Simulation summary

| Formula | Space group | Case | Functional | Remark | Result |
|---|---|---|---|---|---|
| Rb2TiBr4Cl2 | No. 139 | - | DFT (PBEsol) | - | mean electronic dielectric constant ε∞ 3.996; n_avg (long-wavelength limit, mean over directions) 1.999 |
| CaAlGaTe4 | No. 40 | - | r2SCAN meta-GGA | doubtful | mean electronic dielectric constant ε∞ 7.696; n_avg (long-wavelength limit, mean over directions) 2.774 |
| LuZnPO | No. 166 | -1.6% strain applied along the [1-100] axis | DFT (PBEsol) | doubtful | mean electronic dielectric constant ε∞ 8.858; n_avg (long-wavelength limit, mean over directions) 2.976 |
| AlGa2PAs2 | No. 119 | +1% strain applied along the [100] axis | SG4 | doubtful | mean electronic dielectric constant ε∞ 11.44; n_avg (long-wavelength limit, mean over directions) 3.382 |
| Cs3Rb3H3Br2Cl | No. 8 | - | r2SCAN meta-GGA | - | mean electronic dielectric constant ε∞ 2.547; n_avg (long-wavelength limit, mean over directions) 1.596 |
| K4Ba4AsP3 | P-43m | - | r2SCAN meta-GGA | - | mean electronic dielectric constant ε∞ 5.461; n_avg (long-wavelength limit, mean over directions) 2.337; optical anisotropy Δn (ne − no) 0.000 |
| β-TaNO | P21/c | +0.8% biaxial strain in the (010) plane | SG4 | - | mean electronic dielectric constant ε∞ 8.828; n_avg (long-wavelength limit, mean over directions) 2.971 |
| Na2HgCl4 | No. 65 | - | AM05 | - | mean electronic dielectric constant ε∞ 3.044; n_avg (long-wavelength limit, mean over directions) 1.745 |
| TiSiO4 | No. 65 | - | DFT (PBEsol) | doubtful | mean electronic dielectric constant ε∞ 5.740; n_avg (long-wavelength limit, mean over directions) 2.396 |
| AgAlO2 | Pna21 | - | r²SCAN+D3(BJ) | - | mean electronic dielectric constant ε∞ 3.867; n_avg (long-wavelength limit, mean over directions) 1.966 |
| Zr2Ti2PdPt3Si4 | No. 42 | - | DFT (PBEsol) | doubtful | mean electronic dielectric constant ε∞ 17.82; n_avg (long-wavelength limit, mean over directions) 4.221 |
| Ag2PbCdCl6 | No. 146 | - | SOGGA | - | mean electronic dielectric constant ε∞ 4.397; n_avg (long-wavelength limit, mean over directions) 2.097; optical anisotropy Δn (ne − no) -0.024 |